DFT results

* AgBr₇In₂ in R-3m: PBEsol volume 28.7 Å³/atom
* Mg3MnO4 in Cmmm: LDA net moment 0.00 μB/atom
* CoNi₃Ti₄ in Cm: PBEsol (remark: doubtful: the cells may differ in a second way, such as a distortion that only some of them made, so their differences needn't come from the stated change) lattice constant a 5.692 Å, lattice constant b 8.028 Å, lattice constant c 4.970 Å, β of the conventional cell 112.5 °
* Al₅Co₃GeRu₃ in Cmm2: PBEsol+SOC density of states within about 0.4 eV of the Fermi level 0.538 states/eV per atom